Relaxed structures from a DFT study of MeOH adsorbed on zinc-blende ZnS(110), with one H2S for each top Zn, a third of them split into SH and H

They can include metastable forms and reference structures, such as a clean host or a free molecule. Learned potentials proposed many of the starting structures, and made any amorphous part.

A slab (CH16OS36Zn30), relaxed in r2SCAN+rVV10 with the first 24 atoms held:
84
Lattice="11.3905 0 0 0 10.7391 0 0 0 27" pbc="T T F"
S 1.895 3.932 5.009
S 5.694 3.935 5.002
S 9.492 3.94 5
S 1.895 9.301 5.009
S 5.688 9.309 5
S 9.487 9.304 5.002
Zn 0.001 4.998 5.58
Zn 3.793 4.993 5.576
Zn 7.592 4.996 5.572
Zn 3.789 10.368 5.58
Zn 7.589 10.366 5.572
Zn 11.387 10.363 5.576
Zn 5.689 2.686 6.943
Zn 9.492 2.686 6.937
Zn 5.689 8.055 6.937
Zn 9.491 8.056 6.943
Zn 1.89 2.691 6.958
Zn 1.901 8.06 6.958
S 3.791 1.343 7.074
S 7.591 1.341 7.067
S 11.386 1.336 7.069
S -0.001 6.712 7.073
S 3.794 6.706 7.069
S 7.59 6.71 7.067
S 1.893 4 8.928
S 5.709 4.01 8.907
S 9.488 3.99 8.921
S 1.883 9.386 8.905
S 5.689 9.363 8.919
S 9.49 9.366 8.926
Zn 3.792 5.342 8.972
Zn 7.614 5.367 8.973
Zn 11.38 5.352 8.986
Zn 3.803 10.721 8.979
Zn 7.588 10.717 8.975
Zn 11.365 10.734 8.976
Zn 1.887 7.964 10.722
S -0.001 1.359 10.84
Zn 5.695 2.623 10.758
S 3.799 6.699 10.842
S 7.602 6.751 10.827
S 3.788 1.337 10.852
S 7.59 1.301 10.88
Zn 1.902 2.745 10.899
Zn 9.465 2.705 10.87
S 11.373 6.665 10.899
Zn 5.68 8.101 10.885
Zn 9.522 8.1 10.887
S 5.628 4.191 12.557
Zn 7.719 5.346 12.631
S 1.966 9.492 12.552
Zn 11.351 5.128 12.686
Zn 7.621 10.548 12.678
Zn 11.302 10.71 12.657
Zn 4.011 0.073 12.785
S 9.425 3.882 12.842
Zn 3.515 5.431 12.776
S 1.854 3.882 12.874
S 5.719 9.289 12.854
S 9.544 9.301 12.867
H 2.053 8.641 13.601
H 5.602 3.461 13.691
H 8.15 2.335 14.148
H 6.761 7.574 14.223
H 10.726 7.631 14.155
H 4.347 7.645 14.275
S 7.706 6.684 14.64
S 7.65 1.199 14.722
S 0.233 1.28 14.685
H 1.627 1.329 14.68
S 3.849 1.373 14.671
H 6.336 1.571 14.664
S 11.235 6.505 14.735
S 3.499 6.683 14.702
H 1.148 6.905 14.672
H 6.821 5.834 15.278
H 0.208 0.195 15.484
H 4.129 0.349 15.499
H 4.885 5.135 15.536
O 5.662 4.583 15.777
H 4.653 3.389 17.147
C 5.486 4.096 17.106
H 6.403 3.58 17.384
H 5.308 4.913 17.81

A slab (CH16OS36Zn30), relaxed in r2SCAN+rVV10 with the first 24 atoms held:
84
Lattice="11.3905 0 0 0 10.7391 0 0 0 27" pbc="T T F"
S 1.895 3.932 5.009
S 5.694 3.935 5.002
S 9.492 3.94 5
S 1.895 9.301 5.009
S 5.688 9.309 5
S 9.487 9.304 5.002
Zn 0.001 4.998 5.58
Zn 3.793 4.993 5.576
Zn 7.592 4.996 5.572
Zn 3.789 10.368 5.58
Zn 7.589 10.366 5.572
Zn 11.387 10.363 5.576
Zn 5.689 2.686 6.943
Zn 9.492 2.686 6.937
Zn 5.689 8.055 6.937
Zn 9.491 8.056 6.943
Zn 1.89 2.691 6.958
Zn 1.901 8.06 6.958
S 3.791 1.343 7.074
S 7.591 1.341 7.067
S 11.386 1.336 7.069
S -0.001 6.712 7.073
S 3.794 6.706 7.069
S 7.59 6.71 7.067
S 1.896 4 8.929
S 5.701 4.016 8.898
S 9.49 4.004 8.913
S 1.882 9.38 8.915
S 5.691 9.364 8.915
S 9.489 9.354 8.929
Zn 3.786 5.354 8.984
Zn 7.609 5.364 8.972
Zn 11.389 5.356 8.986
Zn 3.799 10.714 8.977
Zn 7.596 10.714 8.972
Zn 11.362 10.732 8.976
Zn 5.693 2.61 10.728
S 3.785 1.335 10.849
S 11.373 1.376 10.825
S 7.589 6.717 10.846
Zn 1.892 7.981 10.759
S 7.607 1.319 10.863
Zn 1.9 2.74 10.896
Zn 9.467 2.742 10.87
S 3.797 6.698 10.868
S 11.386 6.664 10.9
Zn 5.685 8.092 10.871
Zn 9.512 8.067 10.88
S 5.62 4.128 12.561
S 1.943 9.55 12.559
Zn 7.659 10.558 12.648
Zn 11.248 10.721 12.637
Zn 11.384 5.163 12.707
Zn 7.681 5.333 12.679
Zn 4.019 0.092 12.793
Zn 3.558 5.433 12.824
S 5.742 9.32 12.809
S 1.879 3.885 12.874
S 9.444 3.925 12.851
S 9.535 9.254 12.851
H 5.51 3.297 13.62
H 1.949 8.812 13.688
H 6.919 7.796 14.012
H 8.341 2.313 14.105
H 10.929 7.684 14.205
H 4.204 7.754 14.174
H 0.89 2.164 14.256
S 11.273 1.325 14.637
H 6.49 1.652 14.58
S 7.769 1.208 14.684
S 3.669 6.655 14.747
S 7.385 6.685 14.672
H 1.317 6.846 14.722
S 4.015 1.29 14.751
S 11.37 6.523 14.758
H 6.093 6.306 14.922
H 0.692 0.429 15.299
H 4.791 0.387 15.381
H 2.58 10.445 15.523
O 1.839 9.855 15.772
H 2.934 8.722 17.132
C 2.061 9.377 17.099
H 1.182 8.802 17.384
H 2.192 10.203 17.803

A slab (CH16OS36Zn30), relaxed in r2SCAN+rVV10 with the first 24 atoms held:
84
Lattice="11.3905 0 0 0 10.7391 0 0 0 27" pbc="T T F"
S 1.895 3.932 5.009
S 5.694 3.935 5.002
S 9.492 3.94 5
S 1.895 9.301 5.009
S 5.688 9.309 5
S 9.487 9.304 5.002
Zn 0.001 4.998 5.58
Zn 3.793 4.993 5.576
Zn 7.592 4.996 5.572
Zn 3.789 10.368 5.58
Zn 7.589 10.366 5.572
Zn 11.387 10.363 5.576
Zn 5.689 2.686 6.943
Zn 9.492 2.686 6.937
Zn 5.689 8.055 6.937
Zn 9.491 8.056 6.943
Zn 1.89 2.691 6.958
Zn 1.901 8.06 6.958
S 3.791 1.343 7.074
S 7.591 1.341 7.067
S 11.386 1.336 7.069
S -0.001 6.712 7.073
S 3.794 6.706 7.069
S 7.59 6.71 7.067
S 1.896 4.002 8.925
S 5.706 4.014 8.902
S 9.489 3.998 8.918
S 1.883 9.381 8.912
S 5.69 9.363 8.914
S 9.488 9.362 8.926
Zn 3.79 5.35 8.981
Zn 7.613 5.366 8.973
Zn 11.384 5.353 8.981
Zn 3.8 10.716 8.978
Zn 7.591 10.718 8.976
Zn 11.364 10.735 8.98
Zn 5.691 2.613 10.737
Zn 1.899 7.974 10.749
S 11.375 1.376 10.833
S 7.598 6.724 10.845
S 3.785 1.333 10.851
S 7.598 1.31 10.876
Zn 1.902 2.736 10.885
Zn 9.459 2.727 10.873
S 3.802 6.688 10.87
S 11.38 6.676 10.884
Zn 5.685 8.091 10.869
Zn 9.512 8.089 10.883
S 1.966 9.538 12.542
S 5.622 4.136 12.576
Zn 11.346 5.161 12.663
Zn 7.692 5.325 12.666
Zn 7.656 10.558 12.675
Zn 11.291 10.718 12.65
Zn 4.028 0.106 12.819
S 1.858 3.915 12.849
Zn 3.558 5.436 12.833
S 5.739 9.31 12.81
S 9.435 3.897 12.859
S 9.555 9.276 12.857
H 5.549 3.296 13.633
H 1.904 8.794 13.663
H 6.909 7.795 13.996
H 0.889 2.313 14.097
H 4.321 7.727 14.141
H 8.156 2.292 14.182
H 10.814 7.652 14.213
S 7.68 1.14 14.733
S 0.178 1.281 14.672
S 4.027 1.43 14.67
H 6.342 1.478 14.654
S 11.293 6.488 14.735
S 7.45 6.712 14.652
H 1.213 6.863 14.687
S 3.71 6.684 14.751
H 6.197 6.283 14.978
H 1.308 0.636 15.053
H 4.353 0.427 15.507
H 2.522 8.52 15.784
O 1.865 9.229 15.872
C 1.232 9.094 17.142
H 0.436 9.838 17.183
H 0.788 8.103 17.268
H 1.932 9.284 17.96

A slab (CH16OS36Zn30), relaxed in r2SCAN+rVV10 with the first 24 atoms held:
84
Lattice="11.3905 0 0 0 10.7391 0 0 0 27" pbc="T T F"
S 1.895 3.932 5.009
S 5.694 3.935 5.002
S 9.492 3.94 5
S 1.895 9.301 5.009
S 5.688 9.309 5
S 9.487 9.304 5.002
Zn 0.001 4.998 5.58
Zn 3.793 4.993 5.576
Zn 7.592 4.996 5.572
Zn 3.789 10.368 5.58
Zn 7.589 10.366 5.572
Zn 11.387 10.363 5.576
Zn 5.689 2.686 6.943
Zn 9.492 2.686 6.937
Zn 5.689 8.055 6.937
Zn 9.491 8.056 6.943
Zn 1.89 2.691 6.958
Zn 1.901 8.06 6.958
S 3.791 1.343 7.074
S 7.591 1.341 7.067
S 11.386 1.336 7.069
S -0.001 6.712 7.073
S 3.794 6.706 7.069
S 7.59 6.71 7.067
S 1.892 4.005 8.92
S 5.707 4.017 8.898
S 9.492 3.998 8.921
S 1.878 9.382 8.91
S 5.694 9.365 8.912
S 9.489 9.356 8.931
Zn 3.791 5.348 8.977
Zn 7.615 5.37 8.978
Zn 11.382 5.362 8.995
Zn 3.8 10.709 8.97
Zn 7.596 10.717 8.973
Zn 11.358 10.735 8.98
Zn 5.691 2.616 10.732
Zn 1.889 7.961 10.732
S 3.786 1.331 10.836
S 11.381 1.36 10.848
S 7.593 6.735 10.848
S 7.604 1.324 10.861
Zn 1.902 2.729 10.869
Zn 9.472 2.737 10.884
S 3.804 6.698 10.851
S 11.377 6.661 10.919
Zn 5.682 8.102 10.872
Zn 9.52 8.084 10.894
S 5.607 4.147 12.559
S 1.971 9.49 12.567
Zn 7.652 10.575 12.647
Zn 11.357 5.153 12.745
Zn 7.676 5.337 12.669
Zn 11.297 10.694 12.657
Zn 4.005 0.089 12.784
S 1.866 3.894 12.826
Zn 3.525 5.456 12.815
S 5.738 9.335 12.813
S 9.418 3.913 12.863
S 9.538 9.287 12.867
H 5.535 3.326 13.627
H 2.05 8.639 13.617
H 6.908 7.798 14.02
H 8.211 2.328 14.143
H 4.287 7.743 14.118
H 10.918 7.625 14.19
S 3.854 1.435 14.636
S 7.705 1.189 14.71
S 0.191 1.271 14.685
H 1.577 1.341 14.673
H 6.397 1.569 14.653
S 3.631 6.719 14.709
S 7.386 6.689 14.672
S 11.302 6.476 14.803
H 1.247 6.771 14.809
H 6.104 6.298 14.935
H 1.973 3.879 15.196
H 0.188 0.192 15.493
H 4.165 0.465 15.517
O 1.683 4.337 15.998
H 3.623 4.412 16.775
C 2.614 4.076 17.037
H 2.651 3.011 17.29
H 2.279 4.632 17.913

A slab (CH16OS36Zn30), relaxed in r2SCAN+rVV10 with the first 24 atoms held:
84
Lattice="11.3905 0 0 0 10.7391 0 0 0 27" pbc="T T F"
S 1.895 3.932 5.009
S 5.694 3.935 5.002
S 9.492 3.94 5
S 1.895 9.301 5.009
S 5.688 9.309 5
S 9.487 9.304 5.002
Zn 0.001 4.998 5.58
Zn 3.793 4.993 5.576
Zn 7.592 4.996 5.572
Zn 3.789 10.368 5.58
Zn 7.589 10.366 5.572
Zn 11.387 10.363 5.576
Zn 5.689 2.686 6.943
Zn 9.492 2.686 6.937
Zn 5.689 8.055 6.937
Zn 9.491 8.056 6.943
Zn 1.89 2.691 6.958
Zn 1.901 8.06 6.958
S 3.791 1.343 7.074
S 7.591 1.341 7.067
S 11.386 1.336 7.069
S -0.001 6.712 7.073
S 3.794 6.706 7.069
S 7.59 6.71 7.067
S 1.892 4.003 8.931
S 5.704 4.024 8.896
S 9.491 4.005 8.912
S 1.885 9.373 8.913
S 5.684 9.353 8.926
S 9.492 9.353 8.934
Zn 7.588 10.697 8.95
Zn 3.788 5.354 8.982
Zn 7.61 5.375 8.977
Zn 11.384 5.361 8.99
Zn 3.8 10.716 8.98
Zn 11.368 10.728 8.979
Zn 5.686 2.637 10.738
Zn 1.891 7.947 10.737
S 3.787 1.342 10.847
S 7.593 1.331 10.805
S 0.001 1.351 10.846
Zn 9.482 2.71 10.844
S 7.595 6.742 10.846
Zn 1.901 2.747 10.903
S 3.808 6.68 10.877
S 11.365 6.657 10.916
Zn 5.673 8.106 10.908
Zn 9.515 8.098 10.91
S 1.955 9.484 12.548
S 5.621 4.141 12.592
Zn 7.697 5.302 12.625
Zn 7.622 10.589 12.581
Zn 11.35 5.112 12.702
Zn 11.296 10.71 12.679
Zn 3.991 0.088 12.787
S 9.416 3.853 12.847
Zn 3.513 5.424 12.841
S 1.851 3.871 12.886
S 5.732 9.341 12.858
S 9.514 9.32 12.884
H 5.694 3.283 13.631
H 2.064 8.634 13.598
H 8.316 2.093 13.776
O 7.678 1.382 14.007
H 6.72 7.612 14.131
H 10.725 7.618 14.151
H 4.283 7.721 14.225
S 7.611 6.696 14.622
S 0.209 1.252 14.702
H 1.634 1.296 14.705
S 3.694 1.339 14.684
S 11.228 6.495 14.738
S 3.482 6.747 14.705
H 1.147 6.893 14.672
H 6.674 5.917 15.223
C 7.763 1.077 15.408
H 0.184 0.16 15.49
H 3.953 0.317 15.521
H 8.631 0.446 15.615
H 6.851 0.543 15.668
H 4.942 3.169 15.941
H 7.822 2.001 15.984
H 4.678 5.083 16.197
S 5.539 4.147 16.665

A slab (CH16OS36Zn30), relaxed in r2SCAN+rVV10 with the first 24 atoms held:
84
Lattice="11.3905 0 0 0 10.7391 0 0 0 27" pbc="T T F"
S 1.895 3.932 5.009
S 5.694 3.935 5.002
S 9.492 3.94 5
S 1.895 9.301 5.009
S 5.688 9.309 5
S 9.487 9.304 5.002
Zn 0.001 4.998 5.58
Zn 3.793 4.993 5.576
Zn 7.592 4.996 5.572
Zn 3.789 10.368 5.58
Zn 7.589 10.366 5.572
Zn 11.387 10.363 5.576
Zn 5.689 2.686 6.943
Zn 9.492 2.686 6.937
Zn 5.689 8.055 6.937
Zn 9.491 8.056 6.943
Zn 1.89 2.691 6.958
Zn 1.901 8.06 6.958
S 3.791 1.343 7.074
S 7.591 1.341 7.067
S 11.386 1.336 7.069
S -0.001 6.712 7.073
S 3.794 6.706 7.069
S 7.59 6.71 7.067
S 1.898 4.006 8.923
S 5.705 4.016 8.898
S 9.492 4.004 8.916
S 1.882 9.378 8.917
S 5.689 9.359 8.917
S 9.486 9.354 8.93
Zn 3.792 5.357 8.985
Zn 7.612 5.367 8.974
Zn 11.388 5.36 8.99
Zn 3.8 10.713 8.976
Zn 7.591 10.714 8.974
Zn 11.36 10.726 8.966
Zn 5.69 2.618 10.733
S 3.785 1.331 10.847
S 11.376 1.381 10.806
S 7.591 6.725 10.847
Zn 1.905 7.976 10.756
S 7.601 1.319 10.864
Zn 1.906 2.739 10.878
Zn 9.458 2.742 10.876
S 0 6.666 10.908
S 3.798 6.679 10.883
Zn 5.678 8.089 10.877
Zn 9.516 8.067 10.882
S 5.602 4.132 12.568
S 1.986 9.53 12.585
Zn 11.284 10.679 12.556
Zn 11.355 5.154 12.715
Zn 7.661 5.331 12.673
Zn 7.668 10.573 12.66
Zn 4.048 0.113 12.81
S 5.756 9.324 12.812
S 1.833 3.853 12.869
S 9.417 3.921 12.854
Zn 3.515 5.407 12.85
S 9.554 9.271 12.853
H 5.538 3.278 13.616
H 2.023 8.682 13.638
H 6.877 7.794 14.008
H 0.622 1.928 14.126
H 8.363 2.294 14.122
H 4.23 7.728 14.109
H 10.882 7.674 14.127
O 0.057 1.137 14.211
S 7.826 1.173 14.704
S 4.064 1.438 14.667
H 6.527 1.598 14.663
S 11.292 6.534 14.748
S 3.613 6.696 14.727
S 7.372 6.691 14.667
H 1.241 6.837 14.736
H 6.097 6.292 14.944
C 0.292 0.488 15.477
H 4.501 0.473 15.498
H 11.043 10.345 15.492
H 1.341 0.2 15.568
H 2.511 3.069 15.861
H 0.02 1.164 16.285
S 1.487 3.841 16.285
H 1.746 3.599 17.581
